Simulation summary

amorphous gallium zinc oxide with an atomic Ga:Zn ratio of 5:1, O atom (of a hydroxyl; neighbours Zn at 1.98 Å (which has 5 O), Ga at 2.11 Å (5 O), Ga at 2.18 Å (5 O); H at 0.969 Å; 0.97 Å from the defect) at interstitial H (charge +1; as a hydroxyl; nearest metals Ga at 2.4 Å, Zn at 2.4 Å, Ga at 2.6 Å, Ga at 3.1 Å and Ga at 3.2 Å) / r²SCAN (remark: not checked against measurements; a learned potential made the glass; without the cell's charged background, about 0.2 eV higher per unit of positive charge; with the core hole its sign may differ) / initial-state contribution to the O 1s binding energy shift from the average over O atoms in the defect-free film: 0.92 eV / initial-state contribution to the O 1s binding energy shift, referenced to the same atom with no defect present: 1.86 eV
CHNH* fragmentation step giving CH* + NH* on a NiAl(110) slab with an Al/Ni mixed termination / harmonic transition-state theory on r2SCAN+rVV10//rev-vdW-DF2 (remark: the same calculation in rev-vdW-DF2 missed its lab check on barriers) / log10 of the forward rate constant in s⁻¹ at 200 °C: 3.8 / log10 of the forward rate constant in s⁻¹ at 300 °C: 5.4 / log10 of the forward rate constant in s⁻¹ at 400 °C: 6.6 / log10 of the reverse rate coefficient in s⁻¹ per surface site at 300 °C, for unit coverages of the reacting species: 1.6
β-Si₃N₄, Pt_Si center, lowest formation energy configuration for each q / r²SCAN (remark: not checked against measurements) / relaxation volume in charge state 0: 6.3 Å^3 / biaxial strain coefficient of the formation energy, (001) plane, tensile strain positive, charge state q = 0: -186 meV/% / lowest slope of formation energy vs. tensile strain among defect orientations, uniaxial stress along [100], charge 0: -233 meV/% / rate of change of the formation energy with uniaxial-stress tensile strain along [100], q = 0, highest value over orientations: 45 meV/%
amorphous indium gallium zinc oxide with an atomic ratio of In:Ga:Zn = 10:1:1, O atom (bonded to 4 In at 2.05 to 2.30 Å), pristine structure from quench run 4 / r²SCAN (remark: such values missed their lab check; a learned potential made the glass) / nuclear quadrupole coupling constant C_Q of ¹⁷O: 1.83 MHz / quadrupolar asymmetry: 0.58
ceria (CeO₂) in Fm3̄m, Fᵢ center, using elemental reference phases for the atomic chemical potentials / rev-vdW-DF2 with HSE06 band edges (remark: a lower state may be missing; not checked against measurements) / defect formation energy at mid-gap: -1.41 eV / favoured charge state with the Fermi energy at the middle of the band gap: -1 e
bare (111) face of platinum, reaction Mo(NtBu)2(NMe2)2 → C12H29MoN4* + H* (by C-H scission; Mo(NtBu)2(NMe2)2 = bis(tert-butylimido)bis(dimethylamido)molybdenum), slab cell with a surface area of 1.07 nm² / rev-vdW-DF2//r2SCAN+rVV10 (remark: not checked against measurements; its electronic state is in doubt) / energy of the adsorbed products relative to the separated reactants: -3.35 eV
periodic bulk crystal of SrF₂ in Fm-3m, etch reaction SrF2(s) + Hacnac(g) → SrF(acnac)(g) + HF(g) (acnac = 4-iminopent-2-en-2-olate) / r2SCAN+rVV10 / overall reaction energy per atom removed: 4.59 eV
wurtzite GaN in P63mc, Li on Ga's site next to interstitial Li, charge -1, Cs symmetry, local vibrational mode: the 9th highest of 9 found about its light atoms, in a phonon gap / r²SCAN (remark: further local modes may be missing) / kinetic energy distribution (KED) fraction for one gallium atom 2.55 Å from the defect's lithium: 0.04 / kinetic energy distribution (KED) fraction for one gallium atom 2.33 Å from the defect's lithium: 0.03 / angle between the c axis and the displacement of the defect Li atom farther from its nearest N: 35 °
a-InGaZnO₄, In atom (neighbours O at 2.08, 2.11, 2.12, 2.19 and 2.27 Å; nearest metal Ga at 2.93 Å; 5.14 Å from the defect) at an O vacancy (charge +1; the missing O was bonded to 1 In, 2 Ga and 1 Zn; nearest metals Ga at 2.0 Å, In at 2.4 Å, Ga at 2.5 Å, Ga at 2.8 Å and Zn at 2.9 Å) / r²SCAN (remark: not checked against measurements; a learned potential made the glass; it may ionize in a larger cell; this method's Ga and In couplings were 30 to 70% too small in two measured radicals; the isotropic part lacks core polarization; this form is never the stable one in HSE06) / Fermi contact term for ¹¹⁵In: 140 MHz / ¹¹⁵In hyperfine coupling tensor principal component (smallest in magnitude): 136 MHz / principal value of A(¹¹⁵In) with the second-largest magnitude: 136 MHz / ¹¹⁵In hyperfine coupling tensor principal component (largest in magnitude): 148 MHz
free-standing wurtzite (P6_3mc) ZnO(0001) slab with 3 cation layers, (2×2) surface cell of 36 Å², F⁻ added to the positive face and H⁺ to the negative face, 2 of each / r2SCAN on r2SCAN+rVV10 geometries (remark: not checked against measurements; sensitive to the arrangement of H) / vacuum level step across the film (positive-polarization side minus negative-polarization side): 1.77 eV
the reaction CH2CCH* → CH2C* + CH* on Al/Sc-terminated Al3Sc(111) / harmonic transition-state theory on r2SCAN+rVV10//rev-vdW-DF2 (remark: the same calculation in rev-vdW-DF2 missed its lab check on barriers) / log10 of the forward rate constant in s⁻¹ at 200 °C: 3.4 / log10 of the forward rate constant in s⁻¹ at 300 °C: 5.2 / log10 of the forward rate constant in s⁻¹ at 400 °C: 6.4 / log10 of the reverse rate coefficient in s⁻¹ per surface site at 300 °C, for unit coverages of the reacting species: 5.8
zinc-blende AlAs in F4̄3m, Cr_Al center / r2SCAN with HSE06 band edges (remark: this method missed its lab check) / highest stable charge q: 1 e / lowest stable charge state q: -1 e
Ge (Fd-3m) with Sb on 0.781% of the Ge sites (3.4×10²⁰ cm⁻³), periodic array of neutral dopants, at the undoped r2SCAN lattice, no spin-orbit coupling, conduction band edge taken at L / HSE06 on r2SCAN geometries (remark: this method missed its lab check; the sampled k-points may miss some valleys) / absorption-edge blueshift for the pristine host with as many added electrons and a uniform compensating background: 0.345 eV / optical effective mass for the same electron doping modelled by a uniform neutralising background instead of dopants: 0.145 m_0 / unscreened ħω_p (undoped host, same electron count, jellium background): 1.80 eV
a single Cu adatom at a B step (with a triangular microfacet), with Co in every second site of its edge, of Cu(111) / transition-state theory on PBEsol (remark: the same calculation in r2SCAN+rVV10 missed its lab check on barriers; a lower route may have been missed; the added element's arrangement is assumed; the prefactor is assumed, and may be tenfold off) / exchange rate per path for step descent at 25 °C: 1.2e+09 s⁻¹ / exchange rate per path for step descent at 100 °C: 5.4e+09 s⁻¹ / exchange rate per path for step descent at 250 °C: 3e+10 s⁻¹ / exchange rate per path for step descent at 400 °C: 7.6e+10 s⁻¹
wurtzite Al₀.₇₅Sc₀.₂₅N with 8.33% Zn and 8.33% Si on the cation sublattice, σ = 0, single SQS configuration, Al₂₈Sc₁₂Si₄Zn₄N₄₈ / r2SCAN+rVV10 / V/N_cation: 22.44 Å^3 / c/a: 1.556 / mean u parameter: 0.3903
bare Mo(110) versus α-cristobalite SiO2(101) with 4.9 NH2 per nm², initial uptake of MoCl5 after the inhibitor (dimethylamino)trimethylsilane (100 Pa; a full layer wherever it stays), precursor at 10 Pa / transition-state theory on r2SCAN+rVV10 (no better than guessing on published processes) (remark: this method missed its lab check on sticking probabilities; first steps on ideal surfaces, not a film's selectivity; the slab has a lower form; this approach missed its lab check on selectivity; uptake on Mo(110) may be too high) / log10 of the uptake rate on Mo(110) over that on aminated cristobalite (250 °C): 0.0 / log10 of the uptake rate on Mo(110) over that on aminated cristobalite (400 °C): 0.0 / log10 of the uptake rate on Mo(110) over that on aminated cristobalite (550 °C): 0.1
breakup of free GaCl₂(AsH₃)⁺ into the AsH₃⁺ fragment ion and its neutral partner GaCl₂ / ωB97M-V//ωB97X-D3(BJ) (remark: not checked against measurements) / dissociation energy at 0 K: 3.26 eV
orthorhombic TiRuGe in Ima2, crystal structure from r2SCAN, cell edges c, a, b in order of increasing length / r²SCAN / Fermi velocity averaged over the Fermi surface: 2.54 ×10⁵ m/s
loss of one H atom from adsorbed HCHO to the surface, forming HCO* and H*, on Si-terminated TiSi₂ (C54) (111) / r2SCAN+rVV10//rev-vdW-DF2 (remark: not checked against measurements) / reaction energy with each species adsorbed separately: 0.32 eV
thermally activated (plasma-free) ALD of CoSi₂ on CoSi₂(111) with Si termination, half-cycles in the order Co(CO)₃(NO), Si₃H₈, doses: 10 Pa for 2 s then 100 Pa for 10 s, with 5 s purges / a mean-field microkinetic model on rev-vdW-DF2 (worse than guessing on published processes) (remark: this model missed its lab check; the model has no sink for the precursor's carbon, so any that stays limits growth; saturation is unsure, as dense layers rebuild the surface; no growth of CoSi2, with solid SiO2 favoured; that may be false, as this functional puts deposition too far uphill) / net Co loading per cycle at T = 100 °C: 0.00 atoms/nm² / net Si loading per cycle at T = 100 °C: 0.00 atoms/nm²
monoclinic HfO2 in P21/c, Mn on Hf's site, charge 0, spin 3/2, about C1 symmetry / DD-PBE0 on HSE06 geometries / sum of Hf atomic spin populations: 0.02 electrons / sum of Mn atomic spin populations: 3.06 electrons / sum of O atomic spin populations: -0.09 electrons
reaction Ir(EtCp)(chd)(g) + 26 H2O(g) → Ir(s) + 13 CO2(g) + 69/2 H2(g), chd: 1,3-cyclohexadiene / r2SCAN+rVV10//rev-vdW-DF2 (remark: this method missed its lab check, putting depositions too far uphill) / reaction energy without zero-point or thermal corrections: 14.32 eV / thermodynamic driving force as ΔG of reaction at 200 °C, each gas at 1 bar: -2.29 eV / thermodynamic driving force as ΔG of reaction at 300 °C, each gas at 1 bar: -4.48 eV / thermodynamic driving force as ΔG of reaction at 400 °C, each gas at 1 bar: -6.77 eV
rutile cell of 8 TiO₂ formula units in which silicon replaces 1 of the titanium atoms, epitaxial (001) film, 0% in-plane biaxial strain, C2/m symmetry / DFT-LDA (remark: not checked against measurements) / theoretical band-gap energy: 1.81 eV
gas-phase reaction TiF2Cl2 → TiFCl2 + F / PBE0-D3(BJ) / ΔH_diss(298 K) of the bond: 522.1 kJ mol⁻¹ / molar reaction entropy Δ_rS_m at 298 K and 1 bar: 147 J/(mol K)